According to r2SCAN+rVV10, the Al(110)/Ca₃PN(110) interface, lattice match 2 (remark: this method failed a lab check: work of separation) has a work of separation of 1.72 J/m². According to r2SCAN+rVV10, the cubic SrZrO₃(110)/ferroelectric orthorhombic HfO₂(110) interface has a work of separation of 2.34 J/m², a shortest nearest-neighbour distance across the interface of 1.97 Å and a potential step due to the interface dipole of 0.242 eV. At the r2SCAN+rVV10 with HSE06 band edges level, P4/nmm CaHBr(001) on Fm-3m HfO2(110) shows a valence-band offset (film minus the substrate) of -1.13 eV and a conduction-band offset (film minus the substrate) of -1.41 eV. At the r2SCAN+rVV10 level, the ZnIn₂Se₄(100)/InGaAs₂(001) [zincblende (100)] interface shows a work of separation of 0.496 J/m², a shortest nearest-neighbour distance across the interface of 2.65 Å and a potential step due to the interface dipole of 1.21 eV. At the r2SCAN+rVV10 level, the GeSb₂Te₄(0001)/tetragonal HfO₂(100) interface, lattice match 3 shows a work of separation of 0.507 J/m², a shortest nearest-neighbour distance across the interface of 3.16 Å and a potential step due to the interface dipole of -0.426 eV. At the DFT-r2SCAN level, a-SiO₂ with an IrPb metal gate (remark: a learned potential made the glass) shows an effective work function (EWF) of 3.99 eV, a workfunction of the detached gate metal of 3.92 eV and a rigid work of separation of 0.077 J/m². According to r2SCAN+rVV10 with HSE06 band edges, the SiGe(110)/ErAuSn(110) interface (remark: 4f levels left out) has a valence-band offset (film minus the substrate) of -0.0619 eV and a conduction-band offset (film minus the substrate) of 0.919 eV. At the r2SCAN+rVV10 level, the MgCl₂(0001)/SnO₂(100) interface shows a work of separation of 0.227 J/m², a shortest nearest-neighbour distance across the interface of 3.13 Å and a potential step due to the interface dipole of -0.307 eV. At the r2SCAN+rVV10 with HSE06 band edges level, the Ho₂O₂Se(0001)/KH(100) interface (remark: 4f levels left out) shows a valence-band offset (film minus the substrate) of 1.08 eV and a conduction-band offset (film minus the substrate) of -0.460 eV. At the r2SCAN+rVV10 with HSE06 band edges level, I41/a HfGeO4(112) on I41/amd LuVO4(100) shows a valence-band offset (film minus the substrate) of 0.195 eV and a conduction-band offset (film minus the substrate) of 2.02 eV. According to r2SCAN+rVV10, the cubic C(111)/CuInS₂(101) interface has a shortest nearest-neighbour distance across the interface of 1.83 Å. At the r2SCAN+rVV10 with HSE06 band edges level, the CuBSe₂(101)/SiGe(110) interface shows a valence-band offset (film minus the substrate) of -0.519 eV and a conduction-band offset (film minus the substrate) of 0.817 eV. According to HSE06 with r2SCAN's spin-orbit shift, ZrNCl on InSe has a calculated E_g(bottom layer) of 2.39 eV and a calculated E_g(top layer) of 2.88 eV. At the r2SCAN+rVV10 with HSE06 band edges level, the Ga₂AsP(100) [zincblende (110)]/hexagonal BN(0001) interface shows a valence-band offset (film minus the substrate) of 1.53 eV and a conduction-band offset (film minus the substrate) of -2.23 eV. At the r2SCAN+rVV10 with HSE06 band edges level, P6/mmm LaZn5(0001) on R-3 CaSnO3(0001) (remark: this method failed a lab check: a barrier's change between two metals on one substrate) shows an n-type Schottky barrier height of 0.176 eV and a p-type Schottky barrier height of 4.63 eV. According to r2SCAN+rVV10 with HSE06 band edges, Fm-3m PbSe(100) on P42/mnm SnO2(100), fit 2 has a valence-band offset (film minus the substrate) of 3.67 eV and a conduction-band offset (film minus the substrate) of 1.13 eV. According to r2SCAN+rVV10, I41/amd YSi2(001) on F-43m ZnTe(110), fit 2 (remark: this method failed a lab check: work of separation) has a work of separation of 0.517 J/m². At the r2SCAN+rVV10 with HSE06 band edges level, the ZnSnF₆(011̄2)/WS₂(0001) interface shows a valence-band offset (film minus the substrate) of -6.35 eV and a conduction-band offset (film minus the substrate) of -1.53 eV. At the r2SCAN+rVV10 with HSE06 band edges level, the rhombohedral BaTiO₃(112̄0)/Cs₂PtCl₆(110) interface shows a valence-band offset (film minus the substrate) of 1.11 eV and a conduction-band offset (film minus the substrate) of 1.63 eV. At the DFT-r2SCAN level, Cd4TeS3 in I-42m shows a density of 5.07 g/cm^3, a decomposition energy (negative if stable) of 24 meV per atom and a cohesive energy (E_coh) of 2.65 eV/atom. At the r2SCAN+rVV10 with HSE06 band edges level, the MgMoO₄(110)/MgSiAs₂(110) interface shows a valence-band offset (film minus the substrate) of -4.08 eV and a conduction-band offset (film minus the substrate) of -0.719 eV. According to r2SCAN+rVV10 with HSE06 band edges, the Ba₃As₁₄(010)/CuGaSe₂(110) interface has a valence-band offset (film minus the substrate) of -0.392 eV and a conduction-band offset (film minus the substrate) of 0.00211 eV. At the G0W0 from r2SCAN level, Ca₆N₃ClF₂ in P3̄m1, #164 shows a calculated spin-orbit-corrected G0W0 minimum direct gap of 3.65 eV and a smallest vertical gap minus band gap by single-shot GW including spin-orbit effects of 0.00 eV. According to r2SCAN+rVV10, P-3m1 Ta2C(10-10) on Pbcn MgNb2O6(110) has a shortest nearest-neighbour distance across the interface of 2.00 Å and a potential step due to the interface dipole of 0.138 eV. According to DFT-r2SCAN, amorphous ErTaO4 on 4H-SiC (remark: a learned potential made the glass) has a gate dielectric density of 8.09 g/cm^3 and an ε_inf (insulator) of 3.87. At the r2SCAN+rVV10 level, the Na₂S(110)/CaP(101̄0) interface shows a work of separation of 0.973 J/m², a shortest nearest-neighbour distance across the interface of 2.74 Å and a potential step due to the interface dipole of -0.324 eV. At the r2SCAN+rVV10 with HSE06 band edges level, the PrBr₃(101̄0)/TlSbTe₂(011̄2) interface, lattice match 2 (remark: 4f levels left out) shows a valence-band offset (film minus the substrate) of -2.56 eV and a conduction-band offset (film minus the substrate) of 1.64 eV. According to DFT-r2SCAN, a-Al₂O₃ with an AgBa metal gate (remark: a learned potential made the glass; this method failed a lab check: effective work function on HfO₂) has an effective work function (EWF) of 3.22 eV. According to r2SCAN+rVV10 with HSE06 band edges, Cu(001) on Mg-ended KMgF3(001) (cubic perovskite structure) has an n-type Schottky barrier height of 4.52 eV. According to r2SCAN+rVV10 with HSE06 band edges, the Ir₄Si₅(001)/YCuO₂(101̄0) contact (remark: this method failed a lab check: a barrier's change between two metals on one substrate) has an n-type Schottky barrier height of 1.31 eV and a p-type Schottky barrier height of 2.61 eV. According to r2SCAN+rVV10 with HSE06 band edges, a film of Sn(100) on bixbyite-structured Sc₂O₃(110) has an n-type Schottky barrier height of 2.00 eV. At the r2SCAN+rVV10 with HSE06 band edges level, the Sc₃InN(111)/Zr₃N₄(100) contact (remark: this method failed a lab check: a barrier's change between two metals on one substrate) shows an n-type Schottky barrier height of 0.229 eV and a p-type Schottky barrier height of 1.73 eV.